First-principles data

Formula	Symmetry	System	Method	Remark	Highest zone-center phonon frequency [cm⁻¹]
Mg4Sn2STe5	P3m1	-	MACE-MPA-0 (machine-learned potential)	without LO-TO splitting	239
LiZrRhSi	F-43m	-	PBEsol	without LO-TO splitting	434
tetragonal CaTiO3	I4/mcm	+1.5% uniaxial strain along [110], other dimensions held	rigid-ion Morse (force field)	without LO-TO splitting	883
BeCu2GeS4	I-4	-	PET-OMat-S (machine-learned potential)	without LO-TO splitting	504
CaNiSi2	P63/mmc	-	PBEsol	without LO-TO splitting	354
Zr2TaC2	C2/c	-	PBEsol	without LO-TO splitting	663
Cu6AlSn	P-6m2	-	PBEsol	without LO-TO splitting	274
Ta4V	I4/m	-	PET-OMat-S (machine-learned potential)	without LO-TO splitting	202
BaSr2Lu2O6	I4/mmm	-	MACE-MPA-0+D3(BJ) (machine-learned potential)	without LO-TO splitting	621
Ti6Ge2Pt	P-62m	-	PET-MAD-S 1.6 (machine-learned potential)	without LO-TO splitting	307
C18H15ClF3NO	P1	-	SevenNet-l3i5+D3(BJ) (machine-learned potential)	without LO-TO splitting	3324
Sr2Mo2CP2	C2/m	-	MACE-MPA-0 (machine-learned potential)	without LO-TO splitting	638
Ti4N2O5	I4cm	on the lattice of Zr4N2O5	PBEsol	without LO-TO splitting	735
PdPt2BiTe	P21/m	-	PET-OMat-S (machine-learned potential)	doubtful: it relaxed to a cell whose proportions differ from the given one's by over 8%; without LO-TO splitting	167
Y3Tl	Pm-3m	-1.5% biaxial strain in the (111) plane	HSE06	without LO-TO splitting	176
Ag3TeSe3Br	R3m	-	PET-OMat-S (machine-learned potential)	without LO-TO splitting	212
C12H9NOS2	P21/c	-	r2SCAN+D3(BJ)	without LO-TO splitting	3267
Mn2Mo3Pt2Ni3	P4/mmm	-	PET-OMat-S (machine-learned potential)	without LO-TO splitting	242
CrNb2CN2	I4/mmm	-	PBEsol	without LO-TO splitting	818
Bi9Se4S2	P-1	-	PET-OMAD-S (machine-learned potential)	without LO-TO splitting	200
SrCa3Po4	Pm-3m	-	PBEsol	without LO-TO splitting	143
Mg3LaSc2	P4/mmm	-	SevenNet-l3i5 (machine-learned potential)	doubtful: it relaxed to a cell whose proportions differ from the given one's by over 8%; without LO-TO splitting	225
NdAuAl	P-62m	-	PET-OMat-S (machine-learned potential)	without LO-TO splitting	238
Hg2PbBi5	Cm	-	PET-OMat-S (machine-learned potential)	doubtful: it relaxed to a cell whose proportions differ from the given one's by over 8%; without LO-TO splitting	83
LaYBi2	P4/mmm	-	HSE06	without LO-TO splitting	134
Ba4Zn2Al	R-3m	-	HSE06	without LO-TO splitting	157
Zn2LiGaSe4	Amm2	-	MACE-MPA-0 (machine-learned potential)	without LO-TO splitting	455
C5H5Br2N	Pca21	at 1.5 GPa	r2SCAN+D3(BJ)	without LO-TO splitting	3231
In5AlP5Sb	P3m1	-	GFN1-xTB (tight binding)	without LO-TO splitting	375
Hf8Ru3Ni	P4/mmm	-	PET-OMat-S (machine-learned potential)	without LO-TO splitting	173
NbPt2Co	P4/mmm	-	r2SCAN	without LO-TO splitting	191
Fe3NiS6	R-3	-	PET-OMat-S (machine-learned potential)	without LO-TO splitting	332